DFT results

Compound & Case & Method & Remark & ⟨σ$_{ion}$ v⟩ for Maxwellian electrons at kT_e = 2 eV [m³/s] & ⟨σ$_{ion}$ v⟩ for Maxwellian electrons at kT_e = 3 eV [m³/s] & ⟨σ$_{ion}$ v⟩ for Maxwellian electrons at kT_e = 5 eV [m³/s] & ⟨σ$_{ion}$ v⟩ for Maxwellian electrons at kT_e = 10 eV [m³/s] \\
\hline
gaseous SiMe(NMe2)3 & name: tris(dimethylamino)(methyl)silane & binary-encounter-Bethe (BEB) theory on Hartree-Fock orbitals with an ωB97M-V threshold & not checked against measurements & 7.9e-16 & 5.6e-15 & 3.5e-14 & 1.9e-13 \\
gaseous Si(allyl)Cl3 & name: (allyl)trichlorosilane & binary-encounter-Bethe (BEB) theory on Hartree-Fock orbitals with an ωB97M-V threshold & not checked against measurements & 2.9e-16 & 2.8e-15 & 2.1e-14 & 1.2e-13 \\
gaseous HfF4(C2H4) & name: (ethylene)tetrafluorohafnium & binary-encounter-Bethe (BEB) theory on Hartree-Fock orbitals with an ωB97M-V threshold & not checked against measurements; Hartree-Fock's electronic state may differ from DFT's & 5.3e-17 & 6.6e-16 & 6.6e-15 & 4.9e-14 \\
gaseous Hf(SiH3)Cl3 & name: trichloro(silyl)hafnium & binary-encounter-Bethe (BEB) theory on Hartree-Fock orbitals with an ωB97M-V threshold & not checked against measurements; Hartree-Fock's electronic state may differ from DFT's & 3.2e-16 & 3e-15 & 2.2e-14 & 1.2e-13 \\
gaseous GeH2Ph & name: dihydrido(phenyl)germanium & binary-encounter-Bethe (BEB) theory on Hartree-Fock orbitals with an ωB97M-V threshold & not checked against measurements & 7.9e-16 & 4.9e-15 & 2.7e-14 & 1.2e-13 \\
gaseous ZrClBr3 & name: tribromochlorozirconium & binary-encounter-Bethe (BEB) theory on Hartree-Fock orbitals with an ωB97M-V threshold & not checked against measurements; Hartree-Fock's electronic state may differ from DFT's & 3.2e-16 & 3.3e-15 & 2.4e-14 & 1.3e-13 \\
gaseous Mo(CO)3 & name: tricarbonylmolybdenum & binary-encounter-Bethe (BEB) theory on Hartree-Fock orbitals with an ωB97M-V threshold & not checked against measurements; Hartree-Fock's electronic state may differ from DFT's & 8.8e-16 & 4.8e-15 & 2.3e-14 & 1e-13 \\
gaseous AsCl3 & name: arsenic trichloride & binary-encounter-Bethe (BEB) theory on Hartree-Fock orbitals with an ωB97M-V threshold & not checked against measurements & 1.9e-16 & 2e-15 & 1.5e-14 & 8.4e-14 \\